Calculated properties

CeIrGe (space group Pnma, No. 62) was studied in r²SCAN, where its average QTAIM atomic volume of Ce equals 18.9 Å3, its average QTAIM atomic volume of Ir equals 23.3 Å3 and its average QTAIM atomic volume of Ge equals 16.8 Å3. BaCo3(P2O7)2 (space group P21/c, No. 14) was studied in r2SCAN+U, where its elastic constant C46 equals -2.5 GPa. HgCo2S4 (space group Fd-3m, No. 227) was studied in r2SCAN shifted to the HSE06 gap, where its long-wavelength refractive index equals 3.33, its electronic contribution to the dielectric constant equals 11.1, its refractive index at 589 nm equals 4.19, its photon energy hν at the 1 per micron onset of direct absorption equals 2.01 eV, its theoretical absorption onset relative to the band gap equals 0.60 eV and its photon energy hν at the 10 per micron onset of direct absorption equals 2.31 eV. Mg2Pt9Zn (space group P4/mmm, No. 123) was studied in r²SCAN, where its B_0 equals 214 GPa. Within r²SCAN, SrCu2Zn10 (space group Fmmm) is found to have an ω_p of 5.79 eV, an RMS Fermi velocity of 7.18 ×10⁵ m/s, a ρλ of 11.5 ×10⁻¹⁶ Ω m², a minimum unscreened plasma frequency of 5.43 eV, a maximum plasma frequency of 6.45 eV and an electrical resistivity times electron mean free path (ρ·λ) for transport along the best axis of 9.90 ×10⁻¹⁶ Ω m². Within r²SCAN, CaPd2 (space group P63/mmc, No. 194) is found to have a Pd–Pd nearest-neighbor distance of 2.68 Å and a NN Ca–Pd separation of 3.17 Å. Co4Ni (space group Immm, No. 71) was studied in r²SCAN, where its main component V_zz of the EFG tensor at Ni equals -1.00 ×10²¹ V/m², its asymmetry parameter η of the Ni EFG tensor equals 0.29, its absolute value of eQV_zz/h at the nickel nucleus equals 3.91 MHz and its highest NQR transition frequency for Ni equals 1.98 MHz. Within r2SCAN with spin–orbit coupling, LaSe2F (space group Pm, No. 6) is found to have a valence-band spin-splitting energy of 0.00 meV, a spin-splitting coefficient α_VB of 0.07 eV Å, a conduction-electron spin splitting of 0.00 meV and a conduction-band spin-splitting coefficient α of 0.05 eV Å. Within r2SCAN shifted to the HSE06 gap, Fr2CaH4 (space group I4/mmm, No. 139) is found to have a long-wavelength refractive index of 1.79, an electronic contribution to the dielectric constant of 3.20, a refractive index at 589 nm of 1.84, a Δn(λ → ∞) of 0.004, a Δn(589 nm) of 0.007 and a constringence of 18. Within r2SCAN+rVV10, urea (CH4ON2) is found to have a density of 1.43 g/cm³. Tc2O5F4 (space group P21/c, No. 14) was studied in r2SCAN+rVV10, where its average net Bader charge per Tc atom equals 2.75 e, its average net Bader charge per O atom equals -0.62 e and its average net Bader charge per F atom equals -0.60 e. Within r²SCAN, He2CaZrF6 (space group Fm-3m, No. 225) is found to have an average volume per atom of 16 Å3/atom. KCmTe4 (space group P4/nbm, No. 125) was studied in r2SCAN+rVV10, where its m_h (∥ ab) equals 0.36 m0 and its hole effective mass along c equals 21 m0. Within r²SCAN, the 119Sn Mössbauer spectrum of Zn2SnO4 (space group Cmmm) is found to have a chemical isomer shift of tin relative to SnO2 or CaSnO3 of 0.25 mm/s, a Mössbauer quadrupole splitting of tin of 1.36 mm/s, a main component V_zz of the EFG tensor at Sn of -16.1 ×10²¹ V/m² and an asymmetry parameter η of the Sn EFG tensor of 0.35. Within r²SCAN, ScCo2Al (space group Pmma, No. 51) is found to have a Co–Co nearest-neighbor distance of 2.33 Å, a NN Co–Al separation of 2.52 Å and a NN Sc–Co separation of 2.64 Å. NiRhZnSn (space group F-43m, No. 216) was studied in r²SCAN, where its ΔH_f equals -0.3 eV/atom.